Calculated properties

With DFT (PBEsol), we obtain for WCo$_2$Ni$_2$Si$_7$ [No. 160] (ε$_{biax}$ = +1% in the (0001) plane) a density of states within about 0.4 eV of the Fermi energy of 0.348 states/eV per atom, a strain energy of 2.732 meV atom⁻¹ and a ⟨σ$_∥$⟩ (tension positive) of 3.134 GPa. With DFT (LDA), we obtain for TiMo$_2$Ni$_9$ [No. 160] (+0.5% strain applied along the [0001] axis) a density of states within about 0.4 eV of the Fermi energy of 0.867 states/eV per atom. With DFT (PBE), we obtain for NiCu8Pt3 [I-4m2] (remark: doubtful) a density of states within about 0.4 eV of the Fermi energy of 0.593 states/eV per atom. With PBE+D3(BJ), we obtain for AlBN$_2$ [No. 156] (remark: doubtful) a density of states within about 0.4 eV of the Fermi energy of 0.244 states/eV per atom.